First-principles data

r2SCAN meta-GGA run on gallium monotelluride, sheet, ε_biax = +1% in plane finished: E_vac − E_VBM = 5.47 eV
DFT (PBEsol) run on ZrSSe, sheet finished: E_vac − E_VBM = 5.83 eV
WC run on boron nitride, sheet finished: E_vac − E_VBM = 5.88 eV
LAK run on SnGeSe2, sheet, ε_biax = +4.8% in plane (remark: doubtful) finished: E_vac − E_VBM = 5.44 eV
DFT (PBE) run on plumbous iodide, sheet finished: E_vac − E_VBM = 6.46 eV
DFT (PBE) run on CdZnCl4, sheet, +0.5% biaxial strain in its plane finished: E_vac − E_VBM = 7.90 eV
HSE06@PBE run on GeBi2SeTe3, sheet (remark: doubtful) finished: E_vac − E_VBM = 4.72 eV
HSE06 hybrid DFT run on Pb2SSe, sheet (remark: doubtful) finished: E_vac − E_VBM = 4.63 eV
r2SCAN+rVV10 run on tungsten(IV) telluride, sheet, uniaxially strained in-plane by -1.6%, normal to a shortest lattice vector finished: E_vac − E_VBM = 4.85 eV
HSE06 hybrid DFT run on Sc2BiSbSe4Te2, sheet, -2% biaxial strain in its plane (remark: doubtful) finished: E_vac − E_VBM = 4.65 eV
r2SCAN+rVV10 run on Sn2GeMgO4, sheet, uniaxial strain εxx = -0.8%, x ∥ shortest lattice vector (remark: doubtful) finished: E_vac − E_VBM = 4.83 eV
AM05 run on LiSbBr4, sheet finished: E_vac − E_VBM = 6.52 eV
DFT (PBE) run on Ba3SnO4, sheet (remark: doubtful) finished: E_vac − E_VBM = 3.07 eV
PBE+D3(BJ) run on gallium monophosphide, sheet finished: E_vac − E_VBM = 5.31 eV
DFT (PBEsol) run on InScS3, sheet, in the unit cell of BiScS3 finished: E_vac − E_VBM = 6.90 eV
HSE06@PBE run on WMoO6, sheet, ε_biax = +1.6% in plane (remark: doubtful) finished: E_vac − E_VBM = 9.35 eV
DFT (PBE) run on BaPbSn2F8, sheet, ε_biax = +3% in plane finished: E_vac − E_VBM = 6.03 eV
DFT (PBEsol) run on WMoTe4, sheet, ε_biax = +2% in plane finished: E_vac − E_VBM = 4.88 eV
DFT (PBEsol) run on Mo2SeS3, sheet, -2.4% uniaxial strain along a shortest lattice vector (remark: doubtful) finished: E_vac − E_VBM = 5.52 eV
DFT (PBEsol) run on HfSSe, sheet finished: E_vac − E_VBM = 5.67 eV
r2SCAN meta-GGA run on ScSbSeTe2, sheet finished: E_vac − E_VBM = 5.17 eV
r2SCAN meta-GGA run on HfSTe, sheet, ε_biax = +1.2% in plane (remark: doubtful) finished: E_vac − E_VBM = 5.06 eV
DFT (PBEsol) run on BiSb3Se2Te4, sheet, uniaxially strained in-plane by +0.8%, normal to a shortest lattice vector finished: E_vac − E_VBM = 5.04 eV
HSEsol run on gallium monoselenide, sheet, uniaxial strain εxx = +0.8%, x ∥ shortest lattice vector finished: E_vac − E_VBM = 6.43 eV